## Ti3VS3Se5 (P3m1), +3% uniaxial strain along [1-100]
HSE06+D3(BJ) results
net moment: 0.09 μB/atom

## rhombohedral Zr₂Fe₃Ni (R3̄m)
BEEF-vdW results
remark: not the ground state
net moment: 0.66 μB/atom

## layered lithium chromite
DFT (PBEsol) results
remark: not the ground state
net moment: 0.75 μB/atom

## trigonal MnBeSeTe (P3m1), constrained to the ZnBeSeTe lattice
HSE06 hybrid DFT results
net moment: 1.25 μB/atom

## monoclinic Mn₂GeCl₆ (C2/m)
HISS results
net moment: 1.11 μB/atom

## rhombohedral Co₂In₃MnS₈ (R3̄m)
DFT (PBEsol) results
net moment: 0.57 μB/atom

## tetragonal Ru₃Co₂ (I4/mmm), +2.4% uniaxial deformation along [001]
DFT-LDA results
remark: doubtful
net moment: 0.36 μB/atom

## tetragonal UPd₅Al₂ (I4/mmm), +0.75% isotropic strain within the (110) plane
PBEsol+SOC results
net moment: 0.21 μB/atom